DFT results

DFT (PBE) predicts that FeCoPt$_2$Pd$_2$Ni$_2$ (space group Pmmm, no. 47) ((2,2) superlattice) has a density of 12.80 g/cm³, an average nearest-neighbor distance ⟨d$_{NN}$⟩ of 2.647 Å, a lattice parameter a of 3.655 Å, a b of 3.832 Å, a c-axis lattice parameter of 15.46 Å and a mean Fe–neighbor distance (12 nearest neighbors) of 2.681 Å. DFT (PBEsol) gives Zr$_4$S$_4$SeTe$_3$ (space group Cm, no. 8) a density of 5.192 g/cm³, an average nearest-neighbor distance ⟨d$_{NN}$⟩ of 2.638 Å, a lattice parameter a of 12.65 Å, a b of 7.946 Å, a c-axis lattice parameter of 7.456 Å and a cell angle beta (conventional cell) of 125.5 deg. DFT (r2SCAN) gives HfZrV$_4$ (space group Pmma, no. 51) ((2,2) superlattice) a density of 7.999 g/cm³, an average nearest-neighbor distance ⟨d$_{NN}$⟩ of 2.652 Å, a lattice parameter a of 4.888 Å, a b of 5.354 Å, a c-axis lattice parameter of 7.513 Å and a mean Zr–neighbor distance (16 nearest neighbors) of 3.093 Å. DFT (PBEsol) predicts that Li2SrTaNbO7 (space group I4mm) (1 + 1 superlattice) has a density of 5.744 g/cm³, an average nearest-neighbor distance ⟨d$_{NN}$⟩ of 2.028 Å, a lattice parameter a of 3.947 Å, a c-axis lattice parameter of 18.09 Å, a mean Nb–neighbor distance (6 nearest neighbors) of 1.982 Å and a mean Ta–neighbor distance (6 nearest neighbors) of 1.982 Å.